{"compound": "orthorhombic Sr(VO)₂(PO₄)₂", "space_group": "No. 43", "method": "r2SCAN+U", "remark": "the magnetic order is undecided", "net magnetic moment μ [μ_B/atom]": 0.13}
{"compound": "orthorhombic Sr₂Sc₂Te₅", "space_group": "No. 71", "method": "DFT (r2SCAN)", "net magnetic moment μ [μ_B/atom]": 0.00}
{"compound": "rhombohedral Ba₂BiBr", "space_group": "No. 166", "method": "r2SCAN+rVV10", "net magnetic moment μ [μ_B/atom]": 0.00}
{"compound": "cubic CaCu₃Re₄O₁₂", "space_group": "No. 204", "method": "r2SCAN+U", "net magnetic moment μ [μ_B/atom]": 0.00}